Calculated properties

| Compound | Symmetry | Method | Result |
|---|---|---|---|
| Ga3Ta2Zr3 (10-10) surface | P63/mcm | r²SCAN | r²SCAN adsorption energy of F -2.947 eV |
| W3Zr2Si4 (011) surface | Pnma | r²SCAN | WF 4.2 eV |
| CuGe2Sb3 | Cc | r²SCAN | bulk modulus B0 56 GPa |
| tin(II) phosphite (SnHPO3) | P21/c | r²SCAN+rVV10 | modulus of rigidity 19 GPa; modulus of elasticity in tension 44 GPa |